Calculated properties

With HSE, we obtain for AlB3As4 (R3m, No. 160) a computed direct gap Eg,dir of 1.685 eV. Calculations on LiAlC (P63/mmc, No. 194) with GGA-PBEsol yield a ρ_calc of 2.182 g/cm³, a nearest-neighbor distance averaged over all atoms of 2.179 Å, an a-axis lattice constant of 3.381 Å, a unit-cell parameter c of 7.060 Å and an average of the 3 shortest interatomic distances from the Al site of 1.952 Å. When CO2 (solid, Pa-3) is measured, the density is 1564 kg/m³ (194.25 K, solid at equilibrium with its vapour). With r2SCAN+D3(BJ), we obtain for carbon dioxide (P42/mnm, No. 136) an a-axis lattice constant of 4.198 Å, a unit-cell parameter c of 4.608 Å, a ρ_calc of 1.800 g/cm³ and a nearest-neighbor distance averaged over all atoms of 1.167 Å. Calculations on MnNi7 (I4/mmm, No. 139) (using the MnFe7 cell parameters) with GGA-PBEsol yield a nearest-neighbor distance averaged over all atoms of 2.390 Å and an average of the 8 shortest interatomic distances from the Ni site of 2.409 Å. Calculations on CaBr2 (R-3m) (on the lattice of SrBr2) with rev-vdW-DF2 yield a computed direct gap Eg,dir of 3.903 eV. Calculations on Sn3Ge7Pb2 (Cm, No. 8) with PET-OMAD-S (machine-learned potential) yield an isotropic shear modulus μ (Hill approximation) of 20.79 GPa, a VRH Young's modulus of 54.31 GPa, a ν_VRH of 0.306, a longitudinal wave velocity of the polycrystalline aggregate of 3.464 km/s, a transverse sound velocity vt of the polycrystalline aggregate of 1.831 km/s and an elastic Debye temperature θD of 199.4 K. Calculations on BaPd2Te4 (P21/m) with HSE yield a computed direct gap Eg,dir of 0.871 eV. With r²SCAN, we obtain for LaPt2Ga (P63/mmc, No. 194) (remark: doubtful) a density of electronic states g(E) within roughly 0.2 eV on either side of the Fermi level of 0.460 states/eV per atom. With GW (G0W0@HSE06), we obtain for Ca3YNP2 (Immm, No. 71) (uniaxially strained by +0.75% along [001]) a computed band gap of 1.7 eV. Calculations on cubic BaFeO3 (Pm-3m) (+2.4% uniaxial strain along [001], other dimensions held) with PBEsol+DMFT yield a computed band gap of 0.0 eV. With r²SCAN, we obtain for Sr2AuAl (Amm2, No. 38) a volume per atom of 32 Å3/atom. With r2SCAN+D3(BJ), we obtain for Ga2TeSe (P63mc, No. 186) (under biaxial strain of -1.6% in the (0001) plane) a volume per atom of 27 Å3/atom. Calculations on SO3 (P21/c) with r2SCAN+D3(BJ) yield an absorption edge at α = 10 μm⁻¹ of 7.177 eV, a reflectivity at 589 nm of 6.660 %, an index of refraction at 589 nm of 1.696, an imaginary refractive index (589 nm) of 0.000, an index of refraction at 193 nm of 2.011 and an imaginary refractive index (193 nm) of 0.001. With optB88-vdW, we obtain for RbCuF6 (R-3m, No. 166) (remark: doubtful: the gap is so narrow that the bands may be inverted) a hole eff. mass (directional harmonic avg.) of 3.954 m_0. Calculations on V2Ir3Ag (P4/mmm) with PET-OMAD-S (machine-learned potential) yield a volume per atom of 14 Å3/atom. Calculations on Pd3PtNi6 (Cm, No. 8) (Cm configuration, 36% heteroatomic pairs) with r2SCAN+rVV10 yield a density of electronic states g(E) within roughly 0.4 eV on either side of the Fermi level of 0.880 states/eV per atom, a spin polarisation of the electronic states near the Fermi level of -64.63 % and a max. atomic spin moment ms of 1.003 μ_B.